Computed values

Calculations on phosphorus at the aluminum position (P_Al) in alpha-Al2O3 (R-3c, no. 167) (charge -1, spin 1/2, about C3 symmetry, nucleus: O with 4 Al at 1.87 to 1.98 Å, 2.9 Å from the atom with the most spin, mean of 3 alike) with DFT-HSE06 yield a local p-channel spin population (PAW-sphere projection) of 0.013 electrons. With DFT-r2SCAN, we obtain for Al-site Cd at the energy barrier top for 1/6[11-2] shear on (111) in Al (Fm-3m, no. 225) (remark: not checked against measurements) a ΔE_seg (site adjacent to the fault plane, nearest position, negative = segregation favored) of -0.069 eV and a Δγ per 1% of sites (dilute random solution estimate) of -2.8 mJ/m². Calculations on Mg2Ni3P (R-3m, no. 166) with DFT-PBEsol (remark: not checked against measurements) yield an EPC constant λ of 0.325, a transport electron-phonon coupling constant λ_tr along a of 0.335, a c-axis transport electron–phonon coupling constant of 0.408 and a logarithmic mean phonon energy, ω_log of 23.0 meV. With ωB97M-V/C-PCM//B3LYP-D4, we obtain for the aqueous cleavage of the Si-O bond of Si(CH2SiH3)(OH)2-OSiH3 (a cluster model of a low-k film or a silane's monolayer) by HF (3 further explicit waters, etchant at 1 mol/L, associative path) (remark: this method missed its lab check; the change with temperature is unreliable) a log10(k_Eyring/s⁻¹) per bond at 80 °C with 1 mol/L etchant of 0.3. Calculations on the Cu–Ba pair (neutral atoms, isolated) (lowest-energy state found, with respect to the isolated atoms) with scalar-relativistic CCSD(T) (remark: not checked against measurements) yield a V(r = 1 Å) of 161.7 eV, a V(r = 1.1 Å) of 101.1 eV, a V(r = 2 Å) of 1.574 eV, a V(r = 2.2 Å) of -0.006 eV and a V(r = 2.4 Å) of -0.830 eV. With transition-state theory on rev-vdW-DF2//r²SCAN+rVV10, we obtain for the reaction Ru(tmm)(CO)3 → Ru(tmm)(CO)2* + CO* (Ru(tmm)(CO)3 = tricarbonyl(trimethylenemethane)ruthenium) at a full inhibitor layer of 1-octanethiol (bound by OctSH → C8H17S* + ½ H2; 6.1 per nm²) on clean Cu(111) (supercell area 1.48 nm², p_gas = 10 Pa) (remark: not checked against measurements; a surface atom is drawn up, over an unknown barrier; an inhibitor lifts off the surface, over an unknown barrier; from a constrained structure, not a true saddle; includes a rearrangement of the surface; the final products' energy is unknown; the inhibitors move aside, over an unknown barrier; with estimated vibrations) a log10 of the net turnover frequency in s⁻¹ at 150 °C, neglecting competing reactions of -60.0, a log10 of the net turnover frequency in s⁻¹ at 250 °C, neglecting competing reactions of -48.7 and a log10 of the net turnover frequency in s⁻¹ at 350 °C, neglecting competing reactions of -40.9. Calculations on the Si-N bond-breaking reaction in wet etching of silicon nitride by aqueous HF plus H3O⁺ (cluster model Si(NHSiH3)F2-NHSiH3) (with 3 extra waters treated explicitly, 1 mol L⁻¹ preassembled etchant, via an associative path other than the lowest path identified) with ωB97M-V/C-PCM//B3LYP-D4 (remark: this method missed its lab check; ωB97M-V's Si-N barriers are far below those from measured etch rates) yield a Gibbs free energy barrier at 25 °C (largest rise from the reactants or any preceding minimum) of 59.0 kJ mol⁻¹. With LDA on r²SCAN+rVV10 geometries, we obtain for Y_Hf–V_O complex at the 180° (100) domain wall in orthorhombic Pca2_1 HfO2 (with the tetragonal pattern reversed and the polar layers in register, charge +1, defect at (0, 0, 0) and (-0.25, -0.25, 0.25) of the non-polar parent's cell, 3-fold O site, one defect per 51 Å² of wall) (remark: not checked against measurements; uncorrected for its images' field, which can attract the wall) an abs(E_domain 1 − E_domain 2) of the defect of 0.001 eV. Calculations on Fe on Al's site in α-AlF3 (R-3c) with DD-RSH-CAM (remark: less sure for a partly filled d or f shell; the host's gap may be too wide; this method missed its lab check) yield an acceptor ionization energy (0/-) of 10.39 eV and a (0/-) charge transition level below the CBM of 5.13 eV. With transition-state theory on rev-vdW-DF2//r²SCAN+rVV10, we obtain for the etch step *NbOCl + *Cl → NbOCl2(g) (the Nb is an adatom, and takes Cl from the terrace) on Nb(110) at a terrace loading of 3.3 Cl/nm² (surface unit cell of 1.23 nm²) (remark: not checked against measurements; the products lie above the transition state) a log10 of the rate constant for crossing the barrier (in s⁻¹) at 25 °C of 4.8, a log10 of the rate constant for crossing the barrier (in s⁻¹) at 250 °C of 8.3 and a log10 of the rate constant for crossing the barrier (in s⁻¹) at 600 °C of 10.2. With DFT-r2SCAN, we obtain for a (111)-oriented surface of TiC (Fm-3m, no. 225) (C atom 1.06 Å below the topmost atom on the Ti-terminated side of a relaxed 17.5 Å thick (1×1) slab, other side C-terminated, cleaved between planes 1.25 Å apart) (remark: r2SCAN probably overstates the clean faces' magnetism) a z − z_bulk (z along the outward surface normal) of 0.06 Å, a magnitude of the lateral shift from the unrelaxed bulk position of 0.00 Å, a q_Bader of -2.01 e, a nearest C–Ti separation of 2.058 Å and a site-resolved magnetic moment of 0.07 μ_B. Calculations on the Pd–Xe pair (neutral atoms, isolated) (lowest-energy state found, classical scattering from the repulsive branch, Pd incident on Xe at rest, as a function of laboratory energy) with scalar-relativistic r²SCAN (remark: not checked against measurements) yield a nuclear stopping cross section per target atom at a projectile energy of 181 eV of 480 eV Å², a nuclear stopping cross section per target atom at a projectile energy of 543 eV of 954 eV Å², a nuclear stopping cross section per target atom at a projectile energy of 1811 eV of 1810 eV Å² and a nuclear stopping cross section per target atom at a projectile energy of 5432 eV of 2940 eV Å². With HSE06-D3(BJ) on r²SCAN+rVV10 geometries, we obtain for a vertical stack of monolayer HfSe2 (top) and polar monolayer CuInP2Se6 (bottom) (√3×√3/1×1 supercell, twist angle 30°, polar layer strained to match, its polarization pointing toward HfSe2, which is on its Cu side) (remark: not checked against measurements) a voltage of the top-side vacuum with respect to the bottom-side vacuum of 0.321 V. Calculations on the second intermediate in the aqueous cleavage of the Si-N bond of Si(NH2)2F-NH2 (a cluster model of silicon nitride) by F⁻ (3 further explicit waters, etchant at 1 mol/L, associative path; at this point: adduct) with ωB97M-V/SMD//B3LYP-D4 yield a WBI of the Si–N bond to the leaving group of 0.72, a net atomic charge of the silicon centre from intrinsic atomic orbitals of 1.81 e, a leaving N atom charge (IAO) of -1.02 e and a new-bond Si–O Wiberg index of 0.71. With scalar-relativistic CCSD(T), we obtain for the Cd–Te pair (neutral atoms, isolated) (lowest-energy state found, with respect to the isolated atoms) (remark: not checked against measurements) a V(r = 1.5 Å) of 31.41 eV, a V(r = 1.6 Å) of 20.32 eV, a V(r = 1.8 Å) of 8.087 eV, a V(r = 2 Å) of 2.652 eV, a V(r = 2.2 Å) of 0.357 eV and a V(r = 2.4 Å) of -0.438 eV. Calculations on the reaction O(surface) + Cl2(g) → 2 Cl(surface) + 1/2 O2(g) on pristine rutile TiO2(110) after substitution of 2 Cl for each of 3.5 O/nm² (surface unit cell of 1.15 nm²) with rev-vdW-DF2//r²SCAN+rVV10 (remark: not checked against measurements; sensitive to the slab's thickness) yield a mean differential reaction energy over the range from zero to this coverage of -0.12 eV.